Computed values

According to DFT (PBEsol), Nb4B2SnAs (space group P-6m2) has a lowest optical phonon at the zone centre (negative if imaginary) of 90.95 cm⁻¹, a resistivity from phonons at 300 K (in the basal plane) of 24.80 μΩ cm, a resistivity from phonons at 300 K (along c) of 26.32 μΩ cm, an electron-phonon coupling constant λ of 0.284 and an electrons' mean free path at 300 K of 8.433 nm. According to DFT (PBEsol), ReV$_{3}$ (space group Fm$\bar{3}$m) has a volume of 13.2 Å³ per atom. At the PET-MAD-S 1.6 (machine-learned potential) level, In$_{2}$SbBi (space group I$\bar{4}$2d) shows a volume of 36.6 Å³ per atom. At the r2SCAN meta-GGA level, ScBaGeF (space group P4/nmm) shows a density of 4.487 g/cm³, a mean distance to the nearest neighbour of 2.703 Å, a lattice constant a of 4.669 Å, a lattice constant c of 9.300 Å and a mean distance from the Sc site to its 4 nearest neighbours of 2.720 Å.